Computed values

1. bare InSb(110) surface, neutral Sn atom on In's site, surface supercell of 1.80 nm²: RPBE//r2SCAN+rVV10 (remark: r2SCAN+rVV10 missed its lab check) surface segregation energy from the 6th atomic layer, negative if favorable -0.31 eV, segregation energy from the sixth atomic layer to the second atomic layer, negative if favourable 0.00 eV, energy change on moving the atom from the sixth layer to the third layer -0.07 eV, ΔE(6→4), negative when favorable -0.01 eV
2. bimolecular gas-phase abstraction step GeH3 + Ta(CH3)3Cl2 → GeH3Cl + Ta(CH3)3Cl: PBE0-D3(BJ)//ωB97X-D3(BJ) (remark: the same calculation in ωB97M-V missed its lab check on transition metals' reaction enthalpies; strong spin-orbit coupling is left out) heat of reaction ΔH at 298 K 15.0 kJ/mol
3. O-doped Ag Σ5 (210)[001] symmetric tilt grain boundary (fcc), A = 0.75 nm² per solute: RPBE (remark: only its sign in r2SCAN was checked against measurements) Δ(2γ_int) per solute atom in the Rice-Wang model, solute at its most stable site on either fracture surface (negative = embrittling) -0.47 eV
4. single Au adatom on bare rutile TiO2(110): transition-state theory on HSE06//r2SCAN+rVV10 with r2SCAN+rVV10's prefactor (remark: the same calculation in r2SCAN+rVV10 missed its lab check on barriers; depends on the slab's thickness) rate constant k_hop(25 °C) per path, easiest direction 5.1e+08 s⁻¹, rate constant k_hop(100 °C) per path, easiest direction 2.7e+09 s⁻¹, rate constant k_hop(250 °C) per path, easiest direction 1.8e+10 s⁻¹, rate constant k_hop(400 °C) per path, easiest direction 5.1e+10 s⁻¹
5. fragmentation of surface-bound CH2C(CH2)NC(CH2)N into CH2C(CH2)N and CH2CN adsorbates on NiSi(010) (Ni and Si in the terminating layer, unit cell edges b < a < c): harmonic transition-state theory on RPBE//rev-vdW-DF2 (remark: the barrier may be too low, as DFT didn't follow the whole path) log10 of the reverse reaction rate per site in s⁻¹ at unit coverages and 300 °C 4.4
6. NbN (Fm-3m), in biaxial tension in (110), equal strains in the plane, free along its normal: DFT (r2SCAN) (remark: in r2SCAN the structure is unstable, or nearly so, even before it's strained) interatomic distance of the most elongated Nb-N neighbor pair at 30% applied biaxial strain 2.867 angstrom, interatomic distance of the most elongated Nb-N neighbor pair at 32% applied biaxial strain 2.911 angstrom
7. amorphous multicomponent oxide with In, Ga and Zn cations in a mole ratio of 3:1:2, O atom (neighbours Ga at 1.90 Å (which has 4 O), Zn at 2.06 Å (4 O), In at 2.10 Å (6 O), In at 2.45 Å (6 O); 3.74 Å from the defect) at interstitial H (charge -1; as H on metal; nearest metals Zn at 1.7 Å, In at 1.8 Å, In at 2.8 Å, In at 2.8 Å and Ga at 3.4 Å): LAK ΔSCF on r2SCAN geometries (remark: not checked against measurements; a learned potential made the glass; usually not the lowest form at this charge; without the cell's charged background, about 0.2 eV higher per unit of positive charge) O 1s core-level binding energy shift relative to the O average in the defect-free film -0.26 eV
8. amorphous Ga-Zn-O with Ga:Zn = 1:1, O atom (bonded to 2 Ga and 1 Zn; 2.68 Å from the defect) at an O vacancy holding one H (charge +1; as H on metal; the missing O was bonded to 2 Ga and 2 Zn; nearest metals Ga at 1.8 Å, Ga at 2.1 Å, Zn at 2.4 Å, Zn at 2.4 Å and Zn at 3.5 Å): LAK on r2SCAN geometries (remark: such values missed their lab check; a learned potential made the glass) oxygen-17 quadrupolar coupling C_Q 4.68 MHz
9. amorphous Ga-Zn-O with Ga:Zn = 5:1, Ga atom (with a share of the trapped electrons; neighbours O at 1.86, 1.89 and 1.96 Å; nearest metal Ga at 2.49 Å; 1.52 Å from the defect) at an O vacancy (charge 0; the missing O was bonded to 3 Ga; nearest metals Ga at 1.5 Å, Ga at 1.7 Å, Ga at 2.4 Å, Ga at 3.1 Å and Ga at 3.4 Å): DFT (r2SCAN) (remark: not checked against measurements; a learned potential made the glass; with the core hole its sign may differ) initial-state gallium 1s core-electron binding energy minus its mean value in the film without defects 0.06 eV, initial-state Ga 1s core-level shift (CLS) from the same atom's binding energy in the pristine structure -0.07 eV
10. amorphous In-Zn-O with In:Zn = 2:1, O atom (bonded to 4 In; 3.09 Å from the defect) at interstitial H (charge +1; as a hydroxyl; nearest metals In at 2.6 Å, In at 2.6 Å, In at 2.7 Å, Zn at 2.8 Å and Zn at 2.9 Å): HSE06 on r2SCAN geometries (remark: such values missed their lab check; a learned potential made the glass) oxygen-17 quadrupolar coupling C_Q 2.97 MHz
11. amorphous In-Ga-Zn oxide (In:Ga:Zn = 3:2:1), H atom (of a hydroxyl; nearest O at 0.980 and 1.83 Å; its O has Zn at 2.00 Å (which has 4 O), In at 2.26 Å (5 O), In at 2.34 Å (6 O)) at interstitial H (charge -1; as a hydroxyl; nearest metals In at 2.4 Å, Zn at 2.4 Å, In at 2.5 Å, Ga at 2.6 Å and In at 3.1 Å): LAK on r2SCAN geometries (remark: such values missed their lab check, which had only other elements; a learned potential made the glass; metals trap two of the electrons, and in HSE06 such forms are almost never as stable as charge +1) C_Q (e²qQ/h) of ²H 0.247 MHz, electric-field-gradient (EFG) asymmetry η 0.04
12. HfZrO4 (Pc), Y on Zr's site next to interstitial H, polar orthorhombic phase, Hf and Zr in alternate (001) planes, charge -1, spin 1/2, about C1 symmetry, nucleus: O with 2 Hf at 2.13 to 2.28 Å and 2 Zr at 2.14 to 2.21 Å, 2.21 Å from the atom with the most spin: hybrid DFT (HSE06) (remark: this charge is never the stable one; the sign means little, as η is near 1) ¹⁷O quadrupole coupling constant 1.27 MHz, EFG asymmetry (V_xx − V_yy)/V_zz 0.95